compound & symmetry & theory & remark & result \\
\hline
LaOSe & Cmce & r2SCAN + spin-orbit coupling & The undoped crystal's own electrons and holes change the coefficient by 10 μV/K or more up to 10¹⁹ per cm³ at 900 K, and the second set's often at heavier doping and lower temperature too. Those values hang on the gap, and on giving electrons and holes the same relaxation time. r2SCAN usually makes a gap too narrow. HSE06 gives these bands a gap of 1.38 eV & intrinsic Seebeck coefficient at 600 K with DOS scattering 606 uV/K; intrinsic Seebeck coefficient at 900 K with DOS scattering 396 uV/K \\
MgBi$_{2}$Se$_{4}$ & No. 166 & r2SCAN + spin-orbit coupling & The undoped crystal's own electrons and holes change the coefficient by 10 μV/K or more up to 10¹⁸ per cm³ at 600 K and up to 10¹⁹ at 900 K, and the second set's often at heavier doping and lower temperature too. Those values, of which some even have their sign reversed, hang on the gap, and on giving electrons and holes the same relaxation time. r2SCAN usually makes a gap too narrow. HSE06 gives these bands a gap of 0.51 eV & intrinsic Seebeck coefficient at 300 K with DOS scattering -482 uV/K; intrinsic Seebeck coefficient at 600 K with DOS scattering -275 uV/K; intrinsic Seebeck coefficient at 900 K with DOS scattering -195 uV/K \\
CsCuS4 & P212121 & r2SCAN + spin-orbit coupling & The holes are so heavy that they may hop rather than move in bands, which the calculation assumes & intrinsic Seebeck coefficient at 900 K with DOS scattering -290 uV/K \\
Bi$_{2}$Ni$_{4}$ZrHf$_{2}$Sb$_{2}$ & No. 121 & r2SCAN + spin-orbit coupling & The undoped crystal's own electrons and holes change the coefficient by 10 μV/K or more up to 10¹⁸ per cm³ at 600 K and up to 10¹⁹ at 900 K, and the second set's often at heavier doping and lower temperature too. Those values, of which some even have their sign reversed, hang on the gap, and on giving electrons and holes the same relaxation time. HSE06 gives these bands a gap of 0.61 eV & intrinsic Seebeck coefficient at 300 K with DOS scattering 39 uV/K; intrinsic Seebeck coefficient at 600 K with DOS scattering 107 uV/K; intrinsic Seebeck coefficient at 900 K with DOS scattering 40 uV/K \\
Y2ZnSe4 & Fd-3m & r2SCAN + spin-orbit coupling & The undoped crystal's own electrons and holes change the coefficient by 10 μV/K or more up to 10¹⁸ per cm³ at 600 K and up to 10¹⁹ at 900 K, and the second set's often at heavier doping and lower temperature too. Those values, of which some even have their sign reversed, hang on the gap, and on giving electrons and holes the same relaxation time. r2SCAN usually makes a gap too narrow. HSE06 gives these bands a gap of 0.91 eV & intrinsic Seebeck coefficient at 300 K with DOS scattering -840 uV/K; intrinsic Seebeck coefficient at 600 K with DOS scattering -440 uV/K; intrinsic Seebeck coefficient at 900 K with DOS scattering -306 uV/K \\
InCa$_{3}$P$_{3}$ & No. 62 & r2SCAN + spin-orbit coupling & - & intrinsic Seebeck coefficient at 600 K with DOS scattering -656 uV/K; intrinsic Seebeck coefficient at 900 K with DOS scattering -547 uV/K \\
TlAu$_{3}$Rb$_{2}$ & No. 51 & HSE06 + spin-orbit coupling & - & intrinsic Seebeck coefficient at 300 K with DOS scattering 0 uV/K; intrinsic Seebeck coefficient at 600 K with DOS scattering -3 uV/K; intrinsic Seebeck coefficient at 900 K with DOS scattering -6 uV/K \\
ordered Cd$_{0.875}$Zn$_{0.125}$Te & No. 216 & HSE06 + spin-orbit coupling & - & intrinsic Seebeck coefficient at 900 K with DOS scattering -733 uV/K \\
Ge2SeS & P21/m & r2SCAN + spin-orbit coupling & The undoped crystal's own electrons and holes change the coefficient by 10 μV/K or more up to 10¹⁸ per cm³ at 900 K, and the second set's often at heavier doping and lower temperature too. Those values hang on the gap, and on giving electrons and holes the same relaxation time. r2SCAN usually makes a gap too narrow. HSE06 gives these bands a gap of 1.52 eV & intrinsic Seebeck coefficient at 600 K with DOS scattering -307 uV/K; intrinsic Seebeck coefficient at 900 K with DOS scattering -246 uV/K \\
Ge$_{7}$Si$_{25}$ & No. 1 & r2SCAN + spin-orbit coupling & The undoped crystal's own electrons and holes change the coefficient by 10 μV/K or more up to 10¹⁸ per cm³ at 600 K and up to 10¹⁹ at 900 K, and the second set's often at heavier doping and lower temperature too. Those values hang on the gap, and on giving electrons and holes the same relaxation time. r2SCAN usually makes a gap too narrow. HSE06 gives these bands a gap of 1.03 eV & intrinsic Seebeck coefficient at 600 K with DOS scattering 217 uV/K; intrinsic Seebeck coefficient at 900 K with DOS scattering 122 uV/K \\
MgHgSe2 & Pmn21 & HSE06 + spin-orbit coupling & - & intrinsic Seebeck coefficient at 900 K with DOS scattering -720 uV/K \\
In$_{4}$MgCaS$_{8}$ & No. 160 & HSE06 + spin-orbit coupling & - & intrinsic Seebeck coefficient at 900 K with DOS scattering -792 uV/K \\